Calculated properties

Calculations on an O dopant on a N site (O$_{\mathrm{N}}$) (next to 4 Ti and 2 Zr) in ZrTi$_{2}$MoN$_{2}$ (P2/m, #10) (substituted fraction x = 1/8) with DFT (LDA) yield an electronic density of states near the Fermi level (within about 0.4 eV) of 0.530 states/eV per atom. With BEEF-vdW, we obtain for a Pb dopant on a Sn site (Pb$_{\mathrm{Sn}}$) in La$_{3}$NiSn (P6$_{3}$/mmc, #194) (substituted fraction x = 1/6) (remark: doubtful: the cells may differ in a second way, such as a distortion that only some of them made, so their differences needn't come from the stated change) an electronic density of states near the Fermi level (within about 0.4 eV) of 1.164 states/eV per atom. With HSEsol, we obtain for a neutral Au self-interstitial (Au$_{\mathrm{i}}$) in CaPd$_{4}$Au$_{8}$ (C2/m, #12) (26-atom host supercell) an electronic density of states near the Fermi level (within about 0.4 eV) of 0.266 states/eV per atom. With DFT-HSE06, we obtain for a Hf dopant on a Ta site (Hf$_{\mathrm{Ta}}$) (site 1 of 2) in Ta$_{4}$SnC$_{2}$As (P$\bar{6}$m2, #187) (substituted fraction x = 1/16) an electronic density of states near the Fermi level (within about 0.4 eV) of 0.330 states/eV per atom. Calculations on a Pt dopant on a Sn site (Pt$_{\mathrm{Sn}}$) in IrSn$_{2}$ (Fm$\bar{3}$m, #225) (substituted fraction x = 1/16) with DFT-HSE06 yield an electronic density of states near the Fermi level (within about 0.4 eV) of 0.377 states/eV per atom. With DFT-HSE06, we obtain for a neutral La vacancy in La2Pd3RuGe4 (P-4m2) (30-atom cell) an electronic density of states near the Fermi level (within about 0.4 eV) of 0.357 states/eV per atom. With DFT-PBEsol, we obtain for a Se dopant on a Br site (Se$_{\mathrm{Br}}$) in Cs$_{2}$TaBrI$_{5}$ (I4mm, #107) (substituted fraction x = 1/4) an electronic density of states near the Fermi level (within about 0.4 eV) of 0.619 states/eV per atom. Calculations on a neutral Y-on-Pt antisite defect (Y$_{\mathrm{Pt}}$) in YPtAuIn (F$\bar{4}$3m, #216) (32-atom host supercell) with WC yield an electronic density of states near the Fermi level (within about 0.4 eV) of 0.494 states/eV per atom. Calculations on V4AgTe8 (F-43m) with DFT-r2SCAN yield an electronic density of states near the Fermi level (within about 0.4 eV) of 0.486 states/eV per atom, a spin polarisation of the electronic states near the Fermi level of 35.06 % and a maximum spin magnetic moment on a single atom of 1.935 μB. With DFT (LDA), we obtain for a neutral La vacancy (V$_{\mathrm{La}}$) (next to 6 Te) in La$_{4}$PoTe$_{3}$ (Pm$\bar{3}$m, #221) (32-atom host supercell) an electronic density of states near the Fermi level (within about 0.4 eV) of 0.551 states/eV per atom. With DFT-r2SCAN, we obtain for a neutral Hf vacancy (V$_{\mathrm{Hf}}$) in HfMn$_{4}$Al (F$\bar{4}$3m, #216) (24-atom host supercell) an electronic density of states near the Fermi level (within about 0.4 eV) of 1.097 states/eV per atom, a spin polarisation of the electronic states near the Fermi level of 13.57 % and a maximum spin magnetic moment on a single atom of 1.523 μB. Calculations on an As dopant on a Ge site (As$_{\mathrm{Ge}}$) (4-fold site) in BaIrGe$_{3}$ (I4mm, #107) (substituted fraction x = 1/15) with DFT-r2SCAN yield an electronic density of states near the Fermi level (within about 0.4 eV) of 0.352 states/eV per atom. Calculations on a neutral O vacancy (next to 2 Sn) in Ba3AlSn2O9 (P-3m1) (30-atom cell) with r2SCAN+rVV10 yield an electronic density of states near the Fermi level (within about 0.4 eV) of 0.016 states/eV per atom. With DFT-r2SCAN, we obtain for a Mg dopant on an Ag site (Mg$_{\mathrm{Ag}}$) in La$_{4}$AgZn$_{3}$ (P4/mmm, #123) (substituted fraction x = 1/4) an electronic density of states near the Fermi level (within about 0.4 eV) of 0.901 states/eV per atom. With DFT-HSE06, we obtain for a neutral Mn-on-V antisite (next to 1 Cr, 4 Mn and 9 V) in V4CrMn (P4/mmm) (24-atom cell) an electronic density of states near the Fermi level (within about 0.4 eV) of 0.601 states/eV per atom. Calculations on an Ir dopant on an Ag site (Ir$_{\mathrm{Ag}}$) in phi-AgIn$_{2}$ (substituted fraction x = 1/8) with DFT-HSE06 yield an electronic density of states near the Fermi level (within about 0.4 eV) of 0.339 states/eV per atom. Calculations on B substituting for N in Zr2InN (P63/mmc) (1 in 8) with DFT-HSE06 yield an electronic density of states near the Fermi level (within about 0.4 eV) of 0.319 states/eV per atom. Calculations on YPt4GaAl2 (R-3m) with r2SCAN+D3(BJ)-ATM yield an electronic density of states near the Fermi level (within about 0.4 eV) of 0.232 states/eV per atom. Calculations on CuGe (P6$_{3}$/mmc, #194) with HSEsol yield an electronic density of states near the Fermi level (within about 0.4 eV) of 0.275 states/eV per atom. Calculations on Pt substituting for Pd in RhPd2Cu9 (P4/mmm) (1 in 8) with DFT-PBEsol yield an electronic density of states near the Fermi level (within about 0.4 eV) of 0.608 states/eV per atom. With DFT-PBEsol, we obtain for a Pd dopant on a Ni site (Pd$_{\mathrm{Ni}}$) in LaNiP (P6$_{3}$/mmc, #194) (substituted fraction x = 1/12) an electronic density of states near the Fermi level (within about 0.4 eV) of 0.568 states/eV per atom. Calculations on TiW2MoAl12 (Pmm2) with SOGGA yield an electronic density of states near the Fermi level (within about 0.4 eV) of 0.412 states/eV per atom. With optPBE-vdW, we obtain for a neutral Ni vacancy (V$_{\mathrm{Ni}}$) (site 2 of 4) in PdNi$_{3}$N (Cm, #8) (30-atom host supercell) (remark: doubtful: the average over energy may be far from the value at the Fermi level itself, and can even change the other way) an electronic density of states near the Fermi level (within about 0.4 eV) of 1.046 states/eV per atom. Calculations on a neutral Si vacancy in Ti6Ge2Si (P31m) (54-atom cell) with DFT-r2SCAN yield an electronic density of states near the Fermi level (within about 0.4 eV) of 0.686 states/eV per atom.